First-principles data

When a single tungsten adatom on Cu(100) whose surface layer is a quarter Pd is calculated with r²SCAN+rVV10 (remark: not checked against measurements; functionals disagree on its spin; the added element's arrangement is assumed), the ΔE_hop, easy direction is 0.730 eV and the surface exchange barrier is 0.406 eV.